DFT results

With DFT-r2SCAN, we obtain for trigonal ordered In0.25Ga0.75P0.25Sb0.75 in P3m1 (+1% [0001] uniaxial strain) a mean strain normal to the load axis of -0.184 %.
Calculations on rhombohedral ordered Cs0.5K0.5Br0.5I0.5 in R3m (+1% [0001] uniaxial strain) with DFT-r2SCAN yield a mean strain normal to the load axis of -0.386 %.
Calculations on tetragonal SiS2 in I-42d (+0.75% [110] uniaxial strain) with DFT-r2SCAN yield a mean strain normal to the load axis of -0.172 %.
With DFT-r2SCAN, we obtain for hexagonal Mg2CoSn in P63/mmc (+1% [11-20] uniaxial strain) a mean strain normal to the load axis of -0.301 %.
Calculations on Bi2WO6 in Aea2 (-1.5% uniaxial strain along [010]) with DFT-r2SCAN yield a mean strain normal to the load axis of 0.342 %.
Calculations on rhombohedral YAl3O6 in R3 (+0.75% [0001] uniaxial strain) with DFT-r2SCAN yield a mean strain normal to the load axis of -0.129 %.
With DFT-r2SCAN, we obtain for rhombohedral ordered CaS0.5Se0.5 in R-3m (-1.5% [0001] uniaxial strain) a mean strain normal to the load axis of 0.400 %.
With DFT-r2SCAN, we obtain for tetragonal Ni2B in I4/mcm (+2.4% [001] uniaxial strain) a mean strain normal to the load axis of -0.628 %.
With DFT-r2SCAN, we obtain for SrBi2S6 in P-31m (-1% uniaxial strain along [1-100]) a mean strain normal to the load axis of 0.423 %.
With DFT-r2SCAN, we obtain for 2H-AlN (-2% [0001] uniaxial strain) a mean strain normal to the load axis of 0.417 %.
Calculations on rhombohedral BaSiF6 in R-3m (+3% [0001] uniaxial strain) with DFT-HSE06 yield a mean strain normal to the load axis of -0.665 %.
With r2SCAN+rVV10, we obtain for rhombohedral Ge2S3 in R-3 (+1% [0001] uniaxial strain) a mean strain normal to the load axis of -0.119 %.
With DFT-HSE06, we obtain for tetragonal AgZn2GaSe4 in I-42m (+2.4% [110] uniaxial strain) a mean strain normal to the load axis of -0.766 %.
Calculations on Z-phase NbCrN (+1% [001] uniaxial strain) with DFT-r2SCAN yield a mean strain normal to the load axis of -0.165 %.
With DFT-r2SCAN, we obtain for rhombohedral BeZn3S4 in R3m (+0.8% [1-100] uniaxial strain) a mean strain normal to the load axis of -0.221 %.
Calculations on SnPt2S4Se2 in P3m1 (-1.5% uniaxial strain along [1-100]) with r2SCAN+D3(BJ) yield a mean strain normal to the load axis of 0.644 %.